DFT results

We ran PBE0@PBE on TlCdLaMoO6 (space group F-43m, #216) and found that its calculated minimum direct energy gap is 5.148 eV. When zabuyelite (lithium carbonate) is calculated with GLLB-SC (remark: doubtful), the directional harmonic mean hole mass ⟨1/m_h*⟩⁻¹ is 6.534 m0. When ScBN2 (space group P-3m1, #164) is calculated with rVV10 (remark: without LO-TO splitting), the highest optical phonon frequency at Γ is 887 cm⁻¹. We ran PBE on orthorhombic platinum silicide (space group Pnma, #62) (uniaxial strain ∥ [001]: -0.8%) and found that its d_max from Si to its first coordination shell is 2.895 Å and its average strain perpendicular to the loading direction is 0.280 %. When MgZn2S3 (space group P3m1, #156) is calculated with MACE-MPA-0+D3(BJ) (machine-learned potential), the formation energy is -1.07 eV per atom. We ran PBE on ScFe2Al10 (space group Cmcm, #63) and found that its net magnetization is 0.00 μB/atom. When Y2MgZrO6 (space group P21/c, #14) is calculated with MACE-MPA-0+D3(BJ) (machine-learned potential), the volume per atom is 12.3 Å^3/atom. When TiZn3 (space group Pm-3m, #221) (lattice parameters set to VZn3 values) is calculated with MACE-MPA-0 (machine-learned potential), the G_VRH is 70.65 GPa, the aggregate Young's modulus Y (VRH) is 184.6 GPa, the C11 is 207.6 GPa, the C12 is 134.3 GPa, the C44 is 109.4 GPa and the ν_H is 0.306.